Computed values

formula & system & theory & remark & activation energy of the vacancy hop relative to W's own (barrier difference less binding) [eV] \\
\hline
Si on W's site in amorphous W2N & mean over sites & PBEsol on r2SCAN geometries & not checked against measurements; a learned potential made the glass; some hops end in hardly any well; some hops differ from the host atom's; sites were chosen for an easy hop of the host's atom & -0.39 \\
amorphous WN with one W atom replaced by Be & mean over sites & r2SCAN & not checked against measurements; a learned potential made the glass; some hops differ from the host atom's; only 1 site gave a value; sites were chosen for an easy hop of the host's atom & -0.98 \\
amorphous W36Si14N50 with one W atom replaced by Rh & mean over sites & RPBE on r2SCAN geometries & not checked against measurements; a learned potential made the glass; some hops don't start from their lowest state; other atoms move most in some hops; some hops differ from the host atom's; only 2 sites gave a value; sites were chosen for an easy hop of the host's atom & -0.56 \\